Calculated properties

* BaSrBiSbO6 (space group R3, rhombohedral), Rb_Ba, 1 in 4: DFT-r2SCAN substitution energy E_sub 3.86 eV
* Sn2GeSi3N8 (space group Cm, monoclinic), O_N (site 1 of 6), 1 in 16: DFT-HSE06 (remark: doubtful: it includes the strain energy of another functional's geometry) substitution energy E_sub -1.26 eV